[r2SCAN+rVV10] Y:Hf0.5Zr0.5O2 in the antipolar Pbca phase, 12.5 cation% Y, with compensating V_O on 3.12% of O sites, clamped to the polar phase's (111) plane at 0% biaxial strain, in its own lowest orientation, one quasi-random Hf14Zr14Y4O62 cell: effective coordination of O atoms = 3.4, mean bond length at O sites = 2.143 Å
[r2SCAN+rVV10] non-polar orthorhombic (Pbcn) HfO2 with Sr on 6.25% of the cation sites and Nb on 12.5% of the cation sites, stress-free, one quasi-random Hf26Nb4Sr2O64 cell: effective coordination of O atoms = 2.8, mean bond length at O sites = 2.071 Å
[r2SCAN+rVV10] wurtzite Zn0.67Mg0.33O containing 16.7 at.% calcium relative to total cations, stress-free, one quasi-random Zn24Mg16Ca8O48 cell: effective coordination of O atoms = 3.8, mean bond length at O sites = 1.998 Å
[r2SCAN+rVV10] antipolar orthorhombic (Pbca) Hf0.75Zr0.25O2 with Ge on 3.12% of the cation sites, stress-free, one quasi-random Hf23Zr8GeO64 cell: effective coordination of O atoms = 3.4, mean bond length at O sites = 2.127 Å
[r2SCAN+rVV10] antipolar orthorhombic (Pbca) HfO2 co-doped with 6.25 cat.% Al and 6.25 cat.% V, stress-free, one quasi-random Hf28Al2V2O64 cell: effective coordination of O atoms = 3.3, mean bond length at O sites = 2.092 Å
[r2SCAN+rVV10] tetragonal (P42/nmc) HfO2 with Ba on 3.12% of the cation sites and Ta on 6.25% of the cation sites, stress-free, one quasi-random Hf29Ta2BaO64 cell (remark: the tetragonal cell is distorted, and is tetragonal only on average): effective coordination of O atoms = 3.3, mean bond length at O sites = 2.130 Å
[r2SCAN+rVV10] layered hexagonal Zn0.67Mg0.33O doped with 4.17 cat% Sr, held flat, stress-free, one quasi-random Zn30Mg16Sr2O48 cell: effective coordination of O atoms = 4.5, mean bond length at O sites = 2.042 Å
[r2SCAN+rVV10] polar o-Hf0.75Zr0.25O2 with 3.12% of the cations replaced by Mg and 1.56% of the O sites left vacant as compensation, stress-free, one quasi-random Hf23Zr8MgO63 cell: effective coordination of O atoms = 3.4, mean bond length at O sites = 2.130 Å
[r2SCAN+rVV10] HfO2:(Y,Ta) in the polar Pca2₁ phase, on 6.25% and 6.25% of cation sites respectively, clamped to the polar phase's (001) plane at +2% biaxial strain, in its own lowest orientation, one quasi-random Hf28Y2Ta2O64 cell: effective coordination of O atoms = 3.3, mean bond length at O sites = 2.136 Å
[r2SCAN+rVV10] monoclinic (P21/c) Hf0.5Zr0.5O2 with Tm on 12.5% of the cation sites and compensating vacancies on 3.12% of the O sites, stress-free, one quasi-random Hf14Zr14Tm4O62 cell: effective coordination of O atoms = 3.4, mean bond length at O sites = 2.139 Å
[r2SCAN+rVV10] layered hexagonal (held flat) ZnO with Li on 16.7% of the cation sites and Y on 16.7% of the cation sites, stress-free, one quasi-random Zn32Li8Y8O48 cell: effective coordination of O atoms = 4.2, mean bond length at O sites = 2.051 Å
[r2SCAN+rVV10] La-substituted m-phase Hf0.25Zr0.75O2 (P21/c) with a La cation fraction of 6.25% and a compensating O-vacancy fraction of 1.56%, stress-free, one quasi-random Zr23Hf7La2O63 cell: effective coordination of O atoms = 3.4, mean bond length at O sites = 2.145 Å